Simulation summary

According to B3LYP-D4/C-PCM, NH₃-promoted aqueous Si–F hydrolysis in Si(SiH₃)₃–F (a model cluster for Si after halogen etching) (3 added explicit waters, c(etchant) = 1 mol/L, along the associative path) (remark: this method missed its lab check) has a ΔG(lower → upper point) at T = 25 °C using the barrier-determining pair from ωB97M-V of 38.5 kJ/mol.
According to transition-state theory on r2SCAN+rVV10, the reaction InMe3 → InMe2* + Me* (InMe3 = trimethylindium) at a full inhibitor layer of (dimethylamino)trimethylsilane (bound by SiMe3(NMe2) → SiC5H14N* + ½ H2; 2.0 per nm²) on bare Mo(110) (1.54 nm² cell, gas at 10 Pa) (remark: not checked against measurements; from a constrained structure, not a true saddle; other bonds change too; the inhibitors move aside, over an unknown barrier; the top may be a constrained point on the way into the layer; with estimated vibrations) has a log10(net TOF / s⁻¹) at 150 °C, without competing reactions of -2.6, a log10(net TOF / s⁻¹) at 250 °C, without competing reactions of -2.4 and a log10(net TOF / s⁻¹) at 350 °C, without competing reactions of -2.2.
At the ωB97M-V//ωB97X-D3(BJ) level, the gas-phase dissociation SiEt(NMe2)⁻ → SiEt⁻ + NMe2 (remark: not checked against measurements; more diffuse functions might bind the anion more; the ion is at best metastable) shows a D(0 K) of 3.10 eV.
At the B2GP-PLYP-D3(BJ)//ωB97X-D3(BJ) level, the gas-phase dissociative ionization e⁻ + W(NtBu)2(NMe2) → W(NtBu)(NMe2)⁺ + NtBu + 2 e⁻ (remark: not checked against measurements; a ground state's spin is unsure) shows a 0 K thermochemical threshold energy of 12.05 eV.
According to CCSD(T)//PBE0-D3(BJ), the gas-phase reaction ZnH(NEt2) → Zn + HNEt2 (remark: not checked against measurements) has a one-step enthalpy of the transition state relative to the reactants at 298 K of 241.7 kJ/mol.
According to GGA-PBEsol, the band of the symmetric N-H stretch of NH2 bonded to Si (2 modes per cell) at the reacting site after the step N-H* + Hf(NEtMe)4 → N-Hf(NEtMe)3* + HNEtMe on (0001) face of beta-Si₃N₄ carrying 6.0 NH₂ sites and 6.0 NH sites per nm² (1.5 nm² per periodic cell) (remark: not checked against measurements; the product may have lower forms) has a surface-normal component of the infrared intensity per cell of 7.0 km/mol.
According to GGA-PBEsol, KNbO₃ in its perovskite form (relaxed to zero stress, R3m symmetry, referred to the pseudocubic cell with a ≤ b ≤ c) (remark: one mode may be slightly unstable) has a cell parameter a of 4.005 angstrom, a cell parameter along the b axis of 4.005 angstrom, a lattice constant c of 4.005 angstrom and a formula-unit volume of 64.23 Å^3.
According to G0W0@r2SCAN + r2SCAN relaxation energies, substitutional vanadium on the Y site in cubic Y₂O₃ (Wyckoff position 24d, coordinated by 6 O at an average distance of 2.28 Å) (remark: less sure for a partly filled d or f shell; the host's gap may be too narrow; not converged with the cell's size; not checked against measurements) has a charge-state transition level (2+/+) referenced to the VBM of 2.32 eV.
At the r2SCAN meta-GGA level, an O atom (bonded to 2 In and 1 Ga; 3.45 Å from the defect) at interstitial H (charge -1; as a hydroxyl; nearest metals Ga at 2.4 Å, In at 2.5 Å, Zn at 2.5 Å, In at 2.8 Å and In at 2.8 Å) in amorphous InGaZnO₄ quenched at 270 K/ps (remark: not checked against measurements; a learned potential made the glass; metals trap two of the electrons, and in HSE06 such forms are almost never as stable as charge +1; includes a lasting rearrangement of the glass; without the cell's charged background, about 0.2 eV higher per unit of positive charge; with the core hole its sign may differ) shows an initial-state ΔBE(O 1s) vs. the O mean in the defect-free film of -0.46 eV and an initial-state chemical shift of the O 1s XPS binding energy from the same atom's defect-free value of -0.09 eV.
According to r2SCAN meta-GGA, Pt on Si's site in GeSi3 (P-4m2) (an ordered alloy, on the 1c site with 4 Si neighbours at a mean 2.36 Å) (remark: the spin is unsure) has a N_unpaired (q = +2) of 0.0, a N_unpaired (q = +1) of 1, a N_unpaired (q = 0) of 0.0, a N_unpaired (q = -1) of 1, a Pt site-projected magnetic moment inside the PAW augmentation sphere, defect charge +1 of 0.18 μ_B and a Pt site-projected magnetic moment inside the PAW augmentation sphere, defect charge -1 of 0.19 μ_B.
According to ωB97M-V/SMD//B3LYP-D4, the transition state in the aqueous oxidation of the Ge-Ge bond of Ge(GeH3)3-GeH3 (a cluster model of germanium) by H2O2 (3 further explicit waters, etchant at 1 mol/L, one-step oxidation; at this point: 2 Ge-O bonds form, Ge-Ge breaks, O-O breaks and H transfer) (remark: probably too high, as this functional overestimates saddles with a long O-O bond) has a Wiberg bond index (WBI) for the Ge-Ge bond to the departing group of 0.66, an intrinsic atomic orbital (IAO) charge on the Ge center of -0.02 e, an IAO partial charge of the leaving germanium atom of 0.42 e and a Wiberg bond index of the forming Ge–O bond of 0.21.
According to DD-PBE0 on HSE06 geometries, substitutional Ti on the Hf site in monoclinic ordered Hf₀.₅Zr₀.₅O₂ (Pc) (polar orthorhombic phase, Hf and Zr in alternate (001) planes, charge +1, spin 1/2, about C1 symmetry, nucleus: Hf with 7 O at 2.02 to 2.52 Å, 4.66 Å from the atom with the most spin) (remark: a lower, rearranged state exists) has a spin-up minus spin-down electron count in the atom's Voronoi cell of 0.001 electrons.
At the scalar-relativistic PBE0 level, a free pair of neutral nitrogen and gold atoms (lowest electronic state found, relative to the separated-atom limit) (remark: not checked against measurements) shows an E_int at R = 0.5 Å of 856.8 eV, an E_int at R = 0.6 Å of 471.5 eV, an E_int at R = 0.7 Å of 264.2 eV, an E_int at R = 0.8 Å of 151.8 eV, an E_int at R = 0.9 Å of 89.05 eV and an E_int at R = 1 Å of 52.55 eV.
At the optB88-vdW//r2SCAN+rVV10 level, methanethiol adsorbed on amorphous Al₂O₃ with 7.2 OH per 100 Å² of surface (in-plane cell area 1.11 nm²) (remark: not checked against measurements; one patch of a glass that a learned potential made; the slab has a lower form) shows a molecular adsorption energy (negative if bound) of -0.83 eV.
According to r2SCAN meta-GGA, a Zn atom (bonded to 4 O; 2.46 Å from the defect) at interstitial H (charge -1; as a hydroxyl; nearest metals Zn at 2.4 Å, Zn at 2.5 Å, In at 2.6 Å, In at 2.6 Å and In at 2.7 Å) in amorphous InGaZnO_x (In/Ga/Zn molar ratio 2/1/3) (remark: not checked against measurements; a learned potential made the glass; metals trap two of the electrons, and in HSE06 such forms are almost never as stable as charge +1; includes a lasting rearrangement of the glass; without the cell's charged background, about 0.2 eV higher per unit of positive charge; with the core hole its sign may differ) has an initial-state ΔBE(Zn 1s) vs. the Zn mean in the defect-free film of -0.16 eV and an initial-state chemical shift of the Zn 1s XPS binding energy from the same atom's defect-free value of -0.03 eV.
At the r2SCAN+rVV10 on rev-vdW-DF2 geometries level, an ordered monolayer of the phosphonic acid C10H6F17O3P (R-PO(OH)2 → RPO3* + H2, R = 1H,1H,2H,2H-perfluorodecyl) on W(110) (clean surface) (3.54 molecules/nm², 1 per cell) (remark: not checked against measurements) shows a reaction energy per molecule relative to the uncoated surface and gas-phase molecules (negative = favorable) of -4.32 eV and a work function of the bare surface of 5.02 eV.
At the scalar-relativistic PBE0 level, an isolated pair of neutral Ti and Ga atoms (lowest electronic state found, relative to the separate atoms) (remark: not checked against measurements) shows an E_int at R = 1.2 Å of 39.98 eV, an E_int at R = 1.3 Å of 26.08 eV, an E_int at R = 1.4 Å of 17.20 eV, an E_int at R = 1.5 Å of 11.37 eV, an E_int at R = 1.6 Å of 7.360 eV and an E_int at R = 1.8 Å of 2.627 eV.
According to GGA-PBEsol, w-Al₀.₇₅Sc₀.₂₅N:Ga with Ga at 8.33% of cation sites ((0001) film, -2% epitaxial strain, one Al₃₂Sc₁₂Ga₄N₄₈ SQS supercell) (remark: not checked against measurements) has a static dielectric constant in the c-plane, strain-clamped of 9.53 and an ε33^S (static) of 11.68.
According to ωB97M-V/SMD//B3LYP-D4, acid hydrolysis of the Si–N bond in the silicon nitride cluster model Si(NH₂)F₂-NHSiH₃ by H₃O⁺ in aqueous solution (3 added explicit waters, c(etchant) = 1 mol/L, along the associative path) (remark: this method missed its lab check) has a reactant-complex free energy at 25 °C, referenced to the free reactants of 30.9 kJ/mol, a ΔG‡(TS1) vs. separated reactants (Si–O formation, 25 °C) of 37.6 kJ/mol, a relative free energy ΔG of the adduct IM1 at 25 °C (separated reactants taken as zero) of -9.1 kJ/mol, a free energy of intermediate 2 (an adduct) with respect to the isolated reactants at 25 °C of -9.2 kJ/mol, a ΔG‡ of TS3 (step with 2 H transfers) with respect to the separated reactants at 25 °C of -0.1 kJ/mol and an Int3 adduct free energy vs. free reactants (25 °C) of -36.8 kJ/mol.
At the vdW-DF2 level, tricarbonyl(1,3-cyclohexadiene)ruthenium adsorbed on bare β-Mo2N(001) (molecular adsorbate, areal density 0.69 nm⁻²) (remark: the same calculation in r2SCAN+rVV10 missed its lab check; the surface is metastable, as it has a lower form; at best metastable, as a reacted form is lower in r2SCAN+rVV10) shows an electronic adsorption energy ΔE_ads, exothermic negative of -1.78 eV.
According to ωB97M-V/SMD//B3LYP-D4, the first intermediate in the aqueous cleavage of the Si-Si bond of SiH-Si across the dimer of a nine-atom cage cut from Si(100) and capped with H (a cluster model of silicon) by F⁻ (3 further explicit waters, etchant at 1 mol/L, associative path; at this point: adduct) has a Wiberg bond index (WBI) for the Si-Si bond to the departing group of 0.94, an intrinsic atomic orbital (IAO) charge on the Si center of 0.39 e, an IAO partial charge of the leaving silicon atom of 0.02 e and a WBI(Si–F, new bond) of 0.26.
At the harmonic transition-state theory on optB88-vdW//rev-vdW-DF2 level, CH₃CH(CH₃)O ligand loss from Al(CH₃CH(CH₃)O)I* to give AlI* and CH₃CH(CH₃)O* on the Al-terminated γ-TiAl(110) surface (remark: the same calculation in rev-vdW-DF2 missed its lab check on barriers) shows a log10 of the forward rate coefficient in s⁻¹ at 200 °C of 5.7, a log10 of the forward rate coefficient in s⁻¹ at 300 °C of 6.9, a log10 of the forward rate coefficient in s⁻¹ at 400 °C of 7.7 and a log10 of the reverse rate constant in s⁻¹ at 300 °C, per site at unit coverages of 9.8.
At the r2SCAN meta-GGA level, Ca2Pt2Cd (Immm) (r2SCAN structure, axes a < b < c) shows a specific Sharvin conductance, (111) plane of 0.557 ×10¹⁵ S/m².
According to rev-vdW-DF2, the reaction CH2CN* → CH2* + CN* on Si-terminated TaSi2(10-12) (remark: the surface itself rearranges) has a length of the breaking C-C bond at the TS of 1.95 angstrom, a ν_imag of the transition state (magnitude, slab frozen) of 173 cm-1, a transition-state net Bader charge of the adsorbate of -2.18 e and a ZPE correction to the forward barrier of -0.06 eV.